First-principles data

| formula | symmetry | theory | heat of formation [eV/atom] |
|---|---|---|---|
| Al2SbAs | Pmm2 | r2SCAN+rVV10 | -0.39 |